First-principles data

At the r2SCAN meta-GGA level, Zn2(PO4)F in C2/c shows a shortest P–O distance of 1.54 angstrom and a shortest Zn–F distance of 1.98 angstrom.
At the r2SCAN meta-GGA level, Ca2CuGe3 in Pmm2 shows a shortest Cu–Ge distance of 2.31 angstrom, a nearest-neighbour spacing d(Ge–Ge) of 2.44 angstrom, a shortest Ca–Ge distance of 3.13 angstrom and a shortest Ca–Cu distance of 3.15 angstrom.
At the r2SCAN meta-GGA level, Cu₄PtO₅ in #10 shows a shortest Cu–O distance of 1.93 angstrom and a shortest Pt–O distance of 2.01 angstrom.
According to r²SCAN+rVV10, CsGdMgS3 in Cmcm has a shortest Mg–S distance of 2.40 angstrom, a shortest Gd–S distance of 2.78 angstrom and a shortest Cs–S distance of 3.54 angstrom.
At the r2SCAN meta-GGA level, Y2Mn4Zn3C3 in C2/c shows a shortest Mn–C distance of 1.96 angstrom, a shortest Y–C distance of 2.41 angstrom and a nearest-neighbour spacing d(Zn–Zn) of 2.68 angstrom.
At the r2SCAN meta-GGA level, BaPt₃As₃ in #223 shows a shortest Pt–As distance of 2.43 angstrom and a shortest Ba–Pt distance of 3.85 angstrom.
At the r2SCAN meta-GGA level, WMo3 in Cmcm shows a nearest-neighbour spacing d(Mo–Mo) of 2.73 angstrom and a shortest W–Mo distance of 2.73 angstrom.
According to r²SCAN+U, NpNbO₄ in #15 has a shortest Nb–O distance of 1.86 angstrom and a shortest Np–O distance of 2.42 angstrom.
According to r2SCAN meta-GGA, Ta₂Ni₂Zn in #127 has a nearest-neighbour spacing d(Ni–Ni) of 2.39 angstrom, a shortest Ta–Ni distance of 2.47 angstrom and a shortest Ni–Zn distance of 2.64 angstrom.
According to r²SCAN+rVV10, Rb2Np2TiS6 in C2/m has a shortest Ti–S distance of 2.50 angstrom, a shortest Np–S distance of 2.76 angstrom and a shortest Rb–S distance of 3.28 angstrom.
At the r2SCAN meta-GGA level, LaRhPdSn in #187 shows a shortest Rh–Sn distance of 2.70 angstrom, a shortest Pd–Sn distance of 2.77 angstrom, a shortest La–Rh distance of 2.99 angstrom and a shortest La–Pd distance of 3.12 angstrom.
At the r2SCAN meta-GGA level, Ti₃Nb₂Co₂ in #12 shows a shortest Ti–Co distance of 2.41 angstrom and a shortest Nb–Co distance of 2.61 angstrom.
At the r2SCAN meta-GGA level, Ba2(CN2)F2 in P-3m1 shows a shortest C–N distance of 1.23 angstrom and a shortest Ba–F distance of 2.65 angstrom.
At the r2SCAN meta-GGA level, W₂Rh₅Pt in #38 shows a shortest W–Rh distance of 2.68 angstrom, a nearest-neighbour spacing d(Rh–Rh) of 2.69 angstrom and a shortest W–Pt distance of 2.71 angstrom.
At the r²SCAN+rVV10 level, Rb₃TaTe₄ in #217 shows a shortest Ta–Te distance of 2.63 angstrom and a shortest Rb–Te distance of 3.57 angstrom.
At the r2SCAN meta-GGA level, Y₁₂Co₆Si in #204 shows a nearest-neighbour spacing d(Co–Co) of 2.15 angstrom, a shortest Y–Co distance of 2.70 angstrom and a shortest Y–Si distance of 3.44 angstrom.
At the r²SCAN+rVV10 level, Sn3TeSe8 in R-3m shows a shortest Sn–Se distance of 2.72 angstrom and a shortest Te–Se distance of 2.80 angstrom.
According to r2SCAN meta-GGA, Li₃AgPu₂S₆ in #12 has a shortest Li–S distance of 2.60 angstrom, a shortest Pu–S distance of 2.68 angstrom and a shortest Ag–S distance of 2.79 angstrom.
At the r2SCAN meta-GGA level, LiMg₂In₃ in #65 shows a shortest Li–In distance of 3.08 angstrom and a shortest Mg–In distance of 3.11 angstrom.
According to r2SCAN meta-GGA, CrCoIr₂ in #59 has a shortest Co–Ir distance of 2.59 angstrom and a shortest Cr–Ir distance of 2.60 angstrom.
According to r²SCAN+rVV10, C12H9Cl3INO in P-1 has a shortest H–N distance of 1.01 angstrom, a shortest H–O distance of 1.01 angstrom, a shortest C–H distance of 1.08 angstrom, a shortest C–O distance of 1.34 angstrom, a nearest-neighbour spacing d(C–C) of 1.38 angstrom and a shortest C–Cl distance of 1.72 angstrom.
At the r2SCAN meta-GGA level, lambda-MoFe₂ shows a nearest-neighbour spacing d(Fe–Fe) of 2.36 angstrom and a shortest Mo–Fe distance of 2.79 angstrom.
At the r²SCAN+U level, Na₄Mn₂(P₂O₇)F₆ in #13 shows a shortest P–O distance of 1.50 angstrom, a shortest Mn–F distance of 1.84 angstrom, a shortest Na–F distance of 2.28 angstrom and a shortest Na–O distance of 2.30 angstrom.
According to r2SCAN meta-GGA, Ba₂Pd₄SnGe₃ in #115 has a shortest Pd–Ge distance of 2.56 angstrom, a shortest Pd–Sn distance of 2.70 angstrom and a shortest Ba–Pd distance of 3.44 angstrom.
According to r2SCAN meta-GGA, Ag₈Au in #139 has a nearest-neighbour spacing d(Ag–Ag) of 2.89 angstrom and a shortest Ag–Au distance of 2.90 angstrom.
According to r2SCAN meta-GGA, Pt2B in Pnnm has a shortest Pt–B distance of 2.16 angstrom.
At the r2SCAN meta-GGA level, Ag₃SnBr₂F₆ in #12 shows a shortest Sn–F distance of 1.97 angstrom, a shortest Ag–F distance of 2.44 angstrom and a shortest Ag–Br distance of 2.58 angstrom.
According to r2SCAN meta-GGA, Fe₂WAl in #123 has a shortest Fe–Al distance of 2.59 angstrom and a shortest Fe–W distance of 2.59 angstrom.
At the r2SCAN meta-GGA level, Sr₂Au₂Ge₃ in #63 shows a nearest-neighbour spacing d(Ge–Ge) of 2.45 angstrom, a shortest Au–Ge distance of 2.63 angstrom and a shortest Sr–Ge distance of 3.18 angstrom.
According to r2SCAN meta-GGA, Pd₆PtBi in #123 has a nearest-neighbour spacing d(Pd–Pd) of 2.75 angstrom, a shortest Pd–Bi distance of 2.81 angstrom and a shortest Pd–Pt distance of 2.81 angstrom.
According to r2SCAN meta-GGA, Cu₂Cr₃NbS₈ in #5 has a shortest Cu–S distance of 2.25 angstrom, a shortest Cr–S distance of 2.40 angstrom and a shortest Nb–S distance of 2.40 angstrom.
At the r²SCAN+U level, Ca₂ZnMnO₅ in #36 shows a shortest Mn–O distance of 1.86 angstrom, a shortest Zn–O distance of 1.87 angstrom and a shortest Ca–O distance of 2.28 angstrom.